Calculated properties

Crystal & Symmetry & Theory & Remark & Formation energy [eV/atom] \\
\hline
Sc2BAlN4 & P3m1 & r2SCAN & - & -1.24 \\
fergusonite LuNbO$_{4}$ & C2/c & r²SCAN+D3(BJ) & doubtful: it includes the strain energy of another functional's geometry & -3.46 \\
monoclinic Mg$_{2}$HfTaN$_{4}$ & P2/m & r2SCAN & - & -1.45 \\
tetragonal ordered Hf$_{2}$Ge$_{0.5}$Si$_{0.5}$ & I422 & rev-vdW-DF2 & - & -0.74 \\
Hf2CN4 & P-3m1 & PBEsol & - & -1.18 \\
BaAuMg2Si & I4mm & PET-OMat-S (machine-learned potential) & - & -0.48 \\
tetragonal ordered In$_{0.5}$Ga$_{0.5}$ & P4/mmm & PET-OMat-S (machine-learned potential) & doubtful: it relaxed to a cell whose proportions differ from the given one's by over 8% & 0.04 \\
monoclinic Al$_{3}$Zn$_{5}$P$_{4}$ & Cm & PBEsol & - & 0.10 \\
rhombohedral CsNaLiP & R3m & OFR2 & - & -0.42 \\
trigonal In$_{3}$AlN$_{3}$Sb & P3m1 & PBEsol & - & 0.03 \\
orthorhombic Hf$_{2}$TaIrO$_{8}$ & Cmm2 & r²SCAN+rVV10 & - & -2.92 \\
monoclinic AlInGaBSbAs$_{3}$ & Pm & PET-MAD-S 1.6 (machine-learned potential) & - & -0.18 \\
cubic Hf$_{4}$CO$_{3}$ & Pm$\bar{3}$m & SevenNet-l3i5 (machine-learned potential) & - & -1.92 \\
tetragonal Pd$_{2}$InCu$_{3}$ & P4/mmm & PET-OMat-S (machine-learned potential) & - & -0.10 \\
trigonal Rb$_{2}$LiAlF$_{6}$ & P$\bar{3}$m1 & PET-MAD-S 1.6 (machine-learned potential) & - & -3.47 \\
orthorhombic MgGe$_{2}$O$_{5}$ & Cmcm & PBEsol & - & -1.97 \\
orthorhombic BaPdAgSnGe & Imm2 & MS-PBEl & - & -0.54 \\
BaPdSn2 & R-3m & LDA & - & -0.75 \\
tetragonal CaRuSi$_{2}$ & P4/mmm & optB88-vdW & - & -0.34 \\
LaYAuGe & Amm2 & optB86b-vdW & - & -0.87 \\
orthorhombic Ca$_{6}$Mg$_{3}$Ag$_{2}$Au & Cmmm & r2SCAN & - & -0.26 \\
trigonal TiTa$_{2}$CN$_{2}$ & P3m1 & RPA@PBEsol & doubtful: it includes the strain energy of another functional's geometry & -0.93 \\
TaW2Mo & F-43m & PBEsol & - & -0.11 \\
tetragonal LaPtBi$_{2}$ & P4/nmm & HSE06 & - & -0.85 \\